Calculated properties

Crystal & Space group & System & Functional & Remark & Result \\
\hline
ordered YIn$_{0.5}$Ga$_{0.5}$O$_{3}$ & P$\bar{3}$m1 & - & mBJ & doubtful & harmonic average of the effective mass of holes over crystal directions 2.734 m_e \\
ordered In$_{1.5}$Al$_{0.5}$O$_{3}$ & R3 & - & PBEsol & - & harmonic average of the effective mass of holes over crystal directions 2.451 m_e \\
Li$_{2}$NbOF$_{5}$ & P3$_{1}$ & - & PBE & - & harmonic average of the effective mass of holes over crystal directions 3.276 m_e \\
ordered Mg$_{0.4}$Zn$_{0.6}$O & R3m & at 6 GPa & PBE & - & harmonic average of the effective mass of holes over crystal directions 0.844 m_e \\
LuAgV4O12 & P-1 & - & r2SCAN+D3(BJ) & doubtful & harmonic average of the effective mass of holes over crystal directions 7.169 m_e \\
K2ClBr & C2/m & - & PBEsol & doubtful & harmonic average of the effective mass of holes over crystal directions 1.570 m_e \\
CdSn$_{2}$GeO$_{4}$ & Cm & - & rev-vdW-DF2 & doubtful & harmonic average of the effective mass of holes over crystal directions 1.663 m_e \\
nitratine (sodium nitrate) & - & +2.25% shear strain between [0001] and [11-20] & GLLB-SC & doubtful & harmonic average of the effective mass of holes over crystal directions 8.517 m_e \\
Hf$_{2}$TiO$_{6}$ & I4/mmm & at 4 GPa & PBEsol & doubtful & harmonic average of the effective mass of holes over crystal directions 0.663 m_e \\
Ti$_{2}$GeO$_{6}$ & C222 & - & r2SCAN & - & harmonic average of the effective mass of holes over crystal directions 2.333 m_e \\
ordered Sn$_{0.5}$Ge$_{0.5}$HfO$_{4}$ & Cmm2 & - & optB88-vdW & - & harmonic average of the effective mass of holes over crystal directions 1.942 m_e \\
magnesium titanate & P4mm & - & LDA & doubtful & harmonic average of the effective mass of holes over crystal directions 1.531 m_e \\
Sc$_{3}$BN$_{4}$ & Pm & at 9 GPa & r2SCAN & - & harmonic average of the effective mass of holes over crystal directions 1.078 m_e \\
ordered In$_{1.5}$Al$_{0.5}$BN$_{3}$ & Cm & at 5 GPa & r2SCAN & - & harmonic average of the effective mass of holes over crystal directions 0.478 m_e \\
Sr$_{2}$ZrO$_{4}$ & Pbam & +1% biaxial strain in the (010) plane, other dimensions held & PBE & - & harmonic average of the effective mass of holes over crystal directions 1.380 m_e; elastic strain energy 2.155 meV per atom; mean in-plane normal stress in the tension-positive convention 2.489 GPa \\
rutile germanium dioxide & - & +2% uniaxial strain along [001], other dimensions held & LDA & - & harmonic average of the effective mass of holes over crystal directions 1.265 m_e; elastic strain energy 6.069 meV per atom; σ (uniaxial, tension positive) 10.63 GPa \\